Simulation summary

Br atom loss from gaseous AsBr2 to form AsBr; r²SCAN-D4//ωB97X-D3(BJ) (remark: not checked against measurements); bond dissociation energy at 0 K 2.71 eV
gas-phase dissociation GaMe2(nPr) → GaMe(nPr) + CH3; CCSD(T)//ωB97X-D3(BJ) (remark: not checked against measurements); bond dissociation energy at 0 K 3.27 eV
gas-phase dissociation SiMe2(NCO) → SiMe2 + NCO; PBE0-D3(BJ)//ωB97X-D3(BJ) (remark: not checked against measurements); bond dissociation energy at 0 K 4.25 eV
the gas-phase dissociation BMeF → BF + CH3; B2GP-PLYP-D3(BJ)//ωB97X-D3(BJ) (remark: not checked against measurements); bond dissociation energy at 0 K 2.17 eV
H atom loss from gaseous MgH2 to form MgH; PBE0-D3(BJ)//ωB97X-D3(BJ) (remark: not checked against measurements); bond dissociation energy at 0 K 2.79 eV
Cl atom loss from gaseous SbFCl to form SbF; B2GP-PLYP-D3(BJ)//ωB97X-D3(BJ) (remark: not checked against measurements); bond dissociation energy at 0 K 3.28 eV
Cl atom loss from gaseous Ga(SiCl3)Cl2 to form Ga(SiCl3)Cl; r²SCAN-D4//ωB97X-D3(BJ) (remark: not checked against measurements); bond dissociation energy at 0 K 4.16 eV
Cl atom loss from gaseous ZnCl(OSiH3) to form Zn(OSiH3); B2GP-PLYP-D3(BJ)//ωB97X-D3(BJ) (remark: not checked against measurements); bond dissociation energy at 0 K 4.38 eV